compound; system; functional; remark; d_min(Co-Co) in the cluster [Å]; d_min to surface O [Å]; total Bader charge of the cluster [e]; Hirshfeld net spin population N↑ − N↓ of the cluster [μB]; adhesion energy of the cluster to the support, without cluster relaxation energy (positive = attractive) [eV]
cobalt cluster (n = 3) on a bare IrO₂(110) substrate; most stable isomer lying flat on the surface; r2SCAN+rVV10; "may include a change of the surface itself; the thin slab distorts"; 2.43; 1.87; 1.83; 7.0; 9.00
clean α-MoO₃(010) surface with an adsorbed Co_3 cluster; lowest-energy non-flat-lying structure; r2SCAN+rVV10; "may include a change of the surface itself; an atom lies within the surface"; 2.49; 1.86; 2.81; 4.8; 7.57